DFT results

formula & system & functional & nearest-neighbour distance d$_{NN}$ of Ni (neighbour: O), charge +3 [angstrom] & nearest-neighbour distance d$_{NN}$ of Ni (neighbour: O), charge +2 [angstrom] & nearest-neighbour distance d$_{NN}$ of Ni (neighbour: O), charge +1 [angstrom] & nearest-neighbour distance d$_{NN}$ of Ni (neighbour: O), charge 0 [angstrom] & nearest-neighbour distance d$_{NN}$ of Ni (neighbour: O), charge -2 [angstrom] \\
\hline
zircon-type ZrSiO$_4$ & interstitial Ni & DFT-HSE06 & 1.81 & 1.93 & 1.91 & 1.86 & 1.95 \\